DFT results

With band alignment (HSE06, as a correction to r2SCAN+rVV10), we obtain for the (110) surface of AlSb (space group F-43m) a CBM energy above the H⁺/H₂ level at pH 7 (HSE06) of 0.57 eV, a VBM offset below the O₂/H₂O redox level at pH 7 (HSE06) of -0.09 eV and a HSE06 limiting driving force for water splitting at pH 7 on the most stable surface of -0.09 eV. With band alignment (HSE06, as a correction to r2SCAN), we obtain for the (11-20) surface of SrNiF6 (space group R-3m) (against: water) a CBM energy above the H⁺/H₂ level at pH 7 (HSE06) of -2.99 eV, a VBM offset below the O₂/H₂O redox level at pH 7 (HSE06) of 5.69 eV and a limiting driving force for water splitting at pH 7 (HSE06) of -2.99 eV. With band alignment (HSE06, as a correction to r2SCAN+rVV10), we obtain for a (100) slab of ZnW₂O₂S₅ (space group C2) (against: water) a CBM energy above the H⁺/H₂ level at pH 7 (HSE06) of -1.29 eV, a VBM offset below the O₂/H₂O redox level at pH 7 (HSE06) of 2.26 eV and a limiting driving force for water splitting at pH 7 (HSE06) of -1.29 eV.